When Rb2KPb2F7 [C2/m] is calculated with r²SCAN shifted to the HSE06 gap with spin–orbit coupling, the n(589 nm) at 5° from the a axis is 1.63, the index of refraction for b-polarized light (589 nm) is 1.63 and the principal refractive index at 589 nm (axis nearly normal to the ab plane) is 1.64.

When CsBeH3 [C2/m, No. 12] is calculated with r²SCAN shifted to the HSE06 gap, the refractive index at 589 nm at 19° to the c axis is 1.65, the n(589 nm) at 16° from the a axis is 1.67 and the index of refraction for b-polarized light (589 nm) is 1.70.

When Zr2RhB6 [Pbam, No. 55] is calculated with r2SCAN meta-GGA, the formation energy is -0.77 eV/atom.

We ran r2SCAN meta-GGA on La2MgCoSn [P4/mmm, No. 123] and found that its magnitude of the Mg quadrupole coupling constant is 19.9 MHz, its maximum magnesium nuclear quadrupole resonance (NQR) frequency is 5.97 MHz, its principal EFG component Vzz at the Co site is -13.1 ×10²¹ V/m², its asymmetry parameter η of the Co EFG tensor is 0.00, its magnitude of the Co quadrupole coupling constant is 133 MHz and its maximum cobalt nuclear quadrupole resonance (NQR) frequency is 28.5 MHz.

When V2CuGa [Pmmm, No. 47] is calculated with r2SCAN meta-GGA, the optical absorption per unit volume of a small spherical particle in water between 400 and 700 nm is 10 μm²/μm³ and the optical absorption per unit volume of a small spherical particle in water between 700 and 1350 nm is 4.6 μm²/μm³.

We ran r2SCAN meta-GGA on M-DyNbO4 and found that its energy separation between the two highest valence bands is 0.10 eV.

We ran r2SCAN meta-GGA on ScHf2NiCu2Al3 [Amm2, No. 38] and found that its modulus of rigidity (G) is 70.9 GPa, its Young's modulus is 181 GPa, its Poisson's ratio is 0.27, its theoretical density is 7.73 g cm⁻³, its bulk modulus of elasticity is 133 GPa and its universal anisotropy index A^U is 0.84.

When MgCd2PuO6 [R3, No. 146] is calculated with r2SCAN meta-GGA, the nearest-neighbour Pu–O distance is 2.07 angstrom, the nearest-neighbour Mg–O distance is 2.08 angstrom and the nearest-neighbour Cd–O distance is 2.21 angstrom.